1. Si0.5Ge0.5(100)-(2×1), with one Cl on each dimer atom, etch step (*Si)GeCl3 + *Si-Cl → *Si-*Si + GeCl4(g), where the two that stay were already bonded before the step (GeCl4 leaving, with a neighbour's Cl; once the site has reacted with 2 Cl2), at a site where one Ge atom starts bonded to Cl at 2.17, Cl at 2.17, Cl at 2.17, Si at 2.52 Å, 1.22 nm² cell: r2SCAN+rVV10 (remark: this method missed its lab check on barriers; a lower path may exist; includes the strain of a crowded layer; one random arrangement of the alloy) energy barrier 0.51 eV, transition-state energy relative to the adsorbed products 0.50 eV, overall activation energy with desorption included, taken as the largest climb from any state to a later one 0.51 eV